First-principles data

r²SCAN predicts that Ti10FeAs5 [I422] has an electric field gradient V_zz at Fe of 4.08 ×10²¹ V/m² and an asymmetry parameter η of the Fe EFG tensor of 0.08.

r²SCAN gives TaNbMn [I4mm] an electric field gradient V_zz at Ta of 4.06 ×10²¹ V/m², an asymmetry parameter η of the Ta EFG tensor of 0.00, a magnitude of the Ta quadrupole coupling constant of 311 MHz, a highest Ta NQR frequency of 66.7 MHz, an electric field gradient V_zz at Nb of 1.52 ×10²¹ V/m² and an asymmetry parameter η of the Nb EFG tensor of 0.00.

r²SCAN predicts that MgNb2Se4 [C2/m] has an electric field gradient V_zz at Mg of -0.72 ×10²¹ V/m², an asymmetry parameter η of the Mg EFG tensor of 0.16, a magnitude of the Mg quadrupole coupling constant of 3.46 MHz, a highest Mg NQR frequency of 1.03 MHz, an electric field gradient V_zz at Nb of -3.11 ×10²¹ V/m² and an asymmetry parameter η of the Nb EFG tensor of 0.71.

r²SCAN gives AgAu3Sn2 [Cmcm] an electric field gradient V_zz at Ag of -4.04 ×10²¹ V/m² and an asymmetry parameter η of the Ag EFG tensor of 0.89.

r²SCAN gives SrGaGe [Imm2] an electric field gradient V_zz at Ga of -0.45 ×10²¹ V/m², an asymmetry parameter η of the Ga EFG tensor of 0.14, a magnitude of the Ga quadrupole coupling constant of 1.85 MHz, a highest Ga NQR frequency of 0.926 MHz, an electric field gradient V_zz at Ge of -5.59 ×10²¹ V/m² and an asymmetry parameter η of the Ge EFG tensor of 0.03.

r²SCAN gives YFeRuSi2 [I-4m2] an electric field gradient V_zz at Y of -4.66 ×10²¹ V/m², an asymmetry parameter η of the Y EFG tensor of 0.20, an electric field gradient V_zz at Fe of -1.95 ×10²¹ V/m², an asymmetry parameter η of the Fe EFG tensor of 0.02, an electric field gradient V_zz at Ru of 0.77 ×10²¹ V/m² and an asymmetry parameter η of the Ru EFG tensor of 0.72.

r²SCAN predicts that HfZrCu2Ga2 [P-6m2] has an electric field gradient V_zz at Hf of -24.7 ×10²¹ V/m², an asymmetry parameter η of the Hf EFG tensor of 0.00, a magnitude of the Hf quadrupole coupling constant of 2012 MHz, a highest Hf NQR frequency of 431 MHz, an electric field gradient V_zz at Zr of -6.60 ×10²¹ V/m² and an asymmetry parameter η of the Zr EFG tensor of 0.00.

r2SCAN+rVV10 gives C13H9NO5 [P-1] an electric field gradient V_zz at N of -6.01 ×10²¹ V/m², an asymmetry parameter η of the N EFG tensor of 0.24, a magnitude of the N quadrupole coupling constant of 2.97 MHz and a highest N NQR frequency of 2.41 MHz.